Calculated properties

Calculations on Ca2PoF2 (space group No. 139) with r²SCAN yield an average QTAIM charge of Ca of 1.58 e, an average QTAIM charge of Po of -1.42 e and an average QTAIM charge of F of -0.88 e.
Calculations on CsKNaBi (space group No. 164) with r2SCAN+rVV10 yield an electron density-of-states effective mass of 0.13 m₀, a NC (300 K) of 1.2e+18 per cm³, a spacing of the two lowest CBs of 1.66 eV, an effective mass (holes) of 2.3 m₀, an effective hole mass for density of states calculations of 3.6 m₀ and an effective DOS Nv (T = 300 K) of 1.7e+20 per cm³.
Calculations on NiAuZn (space group No. 107) with r²SCAN yield an unscreened free-electron (Drude) plasma energy of 6.40 eV, a lowest unscreened intraband plasma energy over electric-field directions of 6.08 eV, a −ε1/ε2 at 633 nm of 0.53, a total solar absorptance of an opaque surface of 33 %, a daylight transmittance of a 10 nm film of 33 % and a bandwidth of hyperbolic dispersion of 0.00 eV.
Calculations on TaF5 (space group No. 15) with r2SCAN+rVV10 yield an electron density-of-states effective mass of 8.5 m₀, a NC (300 K) of 6.2e+20 per cm³, a spacing of the two lowest CBs of 0.02 eV, an effective mass (holes) of 21 m₀, an effective hole mass for density of states calculations of 25 m₀ and an effective DOS Nv (T = 300 K) of 3.2e+21 per cm³.
Calculations on ZnMn2O6 (space group No. 162) with r2SCAN+U yield a nearest-neighbour Mn–O distance of 1.88 Å and a nearest-neighbour Zn–O distance of 2.07 Å.
Calculations on Cs3RbMn2Br8 (space group No. 164) with HSE06 yield a calculated lowest direct bandgap of 4.79 eV.
With r2SCAN+rVV10 shifted to the HSE06 gap, we obtain for C15H12N2O4S (space group No. 2) a long-wavelength limit of the optical refractive index n∞ of 1.99, a high-frequency dielectric constant ε∞ of 3.96, an index of refraction n for 589 nm light of 2.39, an optical anisotropy Δn in the long-wavelength limit of 0.771, a birefringence (λ = 589 nm) of 1.611 and a direct optical absorption onset E_onset at 1 μm⁻¹ of 2.40 eV.
With r²SCAN, we obtain for SrNbF6 (space group No. 166) a mean Nb spin magnetic moment including the spin polarization it induces of 1 μB.